At the r2SCAN level, YPdPt4 (space group F-43m) shows an imaginary part of the dielectric constant due to interband transitions at 0.5 eV of 93, an imaginary part of the dielectric constant due to interband transitions at 0.75 eV of 56, an imaginary part of the dielectric constant due to interband transitions at 1 eV of 52, an imaginary part of the dielectric constant due to interband transitions at 1.25 eV of 38, an imaginary part of the dielectric constant due to interband transitions at 1.5 eV of 30 and an imaginary part of the dielectric constant due to interband transitions at 2 eV of 30.
According to r2SCAN, Ba2Ga5Ge3 (barium gallium germanide) (space group P-4m2) has an imaginary part of the dielectric constant due to interband transitions at 3 eV of 19 and an imaginary part of the dielectric constant due to interband transitions at 5 eV of 6.3.
At the r2SCAN level, La5Ru2Ge (lanthanum ruthenium germanide) (space group I4/mcm) shows an imaginary part of the dielectric constant due to interband transitions at 0.5 eV of 61, an imaginary part of the dielectric constant due to interband transitions at 0.75 eV of 36, an imaginary part of the dielectric constant due to interband transitions at 1 eV of 42, an imaginary part of the dielectric constant due to interband transitions at 1.25 eV of 36, an imaginary part of the dielectric constant due to interband transitions at 1.5 eV of 33 and an imaginary part of the dielectric constant due to interband transitions at 2 eV of 27.
According to r2SCAN, LuPt2Si2 (space group P4/nmm) has an imaginary part of the dielectric constant due to interband transitions at 0.5 eV of 43, an imaginary part of the dielectric constant due to interband transitions at 0.75 eV of 20, an imaginary part of the dielectric constant due to interband transitions at 1 eV of 14, an imaginary part of the dielectric constant due to interband transitions at 1.25 eV of 16, an imaginary part of the dielectric constant due to interband transitions at 1.5 eV of 18 and an imaginary part of the dielectric constant due to interband transitions at 2 eV of 11.
At the r2SCAN level, ZrNiSi (zirconium nickel silicide) (space group P21/m) shows an imaginary part of the dielectric constant due to interband transitions at 0.5 eV of 30, an imaginary part of the dielectric constant due to interband transitions at 0.75 eV of 28, an imaginary part of the dielectric constant due to interband transitions at 1 eV of 29, an imaginary part of the dielectric constant due to interband transitions at 1.25 eV of 28, an imaginary part of the dielectric constant due to interband transitions at 1.5 eV of 27 and an imaginary part of the dielectric constant due to interband transitions at 2 eV of 22.
At the r2SCAN level, SrY2Ag3 (space group P4/mmm) shows an imaginary part of the dielectric constant due to interband transitions at 0.5 eV of 61, an imaginary part of the dielectric constant due to interband transitions at 0.75 eV of 38, an imaginary part of the dielectric constant due to interband transitions at 1 eV of 19, an imaginary part of the dielectric constant due to interband transitions at 1.25 eV of 9.6, an imaginary part of the dielectric constant due to interband transitions at 1.5 eV of 7.4 and an imaginary part of the dielectric constant due to interband transitions at 2 eV of 4.8.
According to r2SCAN, LaCeSi (lanthanum cerium silicide) (space group I4/mmm) has an imaginary part of the dielectric constant due to interband transitions at 0.5 eV of 64, an imaginary part of the dielectric constant due to interband transitions at 0.75 eV of 34, an imaginary part of the dielectric constant due to interband transitions at 1 eV of 35, an imaginary part of the dielectric constant due to interband transitions at 1.25 eV of 28, an imaginary part of the dielectric constant due to interband transitions at 1.5 eV of 25 and an imaginary part of the dielectric constant due to interband transitions at 2 eV of 19.
According to r2SCAN, intermetallic Y5Au4Al (space group P4/mmm) has an imaginary part of the dielectric constant due to interband transitions at 3 eV of 8.6 and an imaginary part of the dielectric constant due to interband transitions at 5 eV of 5.7.